Simulation summary

With r²SCAN+rVV10, we obtain for SiH2I2 adsorbed on hydroxylated β-Ga2O3(010), with 5.8 terminal OH and 5.8 bridging OH per nm² (coverage 0.73 per nm², reacted: split into SiH2I (on O) and I (on Ga), 1 I-Si bond opened) (remark: not checked against measurements; other products may be lower) a reactive adsorption energy from the gas (negative if exothermic) of -2.05 eV.
Calculations on Hg on Zr's site in monoclinic ZrO2 (space group P21/c) (charge -1, spin 1/2, about C1 symmetry, nucleus: Hg with 6 O at 2.12 to 2.43 Å, part of the defect, 2.2 Å from the atom with the most spin) with HSE (remark: this charge is never the stable one; the isotropic part lacks core polarization) yield an A_iso(¹⁹⁹Hg) of -1834 MHz and an anisotropic ¹⁹⁹Hg hyperfine constant b (A∥ = a + 2b) of -115 MHz.